Simulation summary

Zn [P6₃/mmc, no. 194], mode I cleavage on (112̄0), with a stepped cut in a cell of 4.52 × 9.84 Å by r²SCAN (remark: not checked against measurements; may depend on the slab's thickness) => relaxed work of separation (both faces together, for the lowest structure found in r2SCAN) 1.576 J/m²
Ru [P63/mmc], cleavage through a sheet of Os on Ru sites in the (0001) plane, 3.95 Os per nm² or 1 per 4 primitive cells of the plane, neutral cell, cut between atomic planes 2.13 Å apart by RPBE on rescaled r²SCAN geometries (remark: not checked against measurements) => relaxed work of separation (both faces together) 4.96 J/m²
Rh [Fm3̄m, no. 225], brittle cleavage along a (111) sheet of Pb solutes occupying Rh lattice sites, 4.0 Pb per nm² or 1 per 4 primitive cells of the plane, neutral cell, cut between atomic planes 2.19 Å apart by RPBE on rescaled r²SCAN geometries (remark: not checked against measurements; may be of another magnetic state) => relaxed work of separation (both faces together) 2.33 J/m²
AuSn [P6₃/mmc, no. 194], mode I cleavage on (0001), NiAs-type structure, cut between atomic planes 1.40 Å apart, with Sn outermost on one side and Au on the other by r²SCAN+rVV10 on r²SCAN geometries (remark: not checked against measurements; the clean faces are a reconstruction, which may need heat to form) => relaxed work of separation (both faces together, in the 1×1 cell) 1.642 J/m²
Mg [P63/mmc], cleavage on the (11-20) plane, with a stepped cut in a cell of 5.14 × 10.99 Å by RPBE on rescaled r²SCAN geometries (remark: not checked against measurements) => relaxed work of separation (both faces together, for the lowest structure found in r2SCAN) 1.333 J/m²
SrO [Fm3̄m, no. 225], mode I cleavage on (100), cut between atomic planes 2.58 Å apart, with Sr and O outermost on both sides by r²SCAN+rVV10 on r²SCAN geometries (remark: not checked against measurements) => relaxed work of separation (both faces together, in the 1×1 cell) 1.501 J/m², rigid work of separation (both faces together, unrelaxed) 1.558 J/m², peak traction (in rigid separation, estimated at r2SCAN's peak opening) 10.4 GPa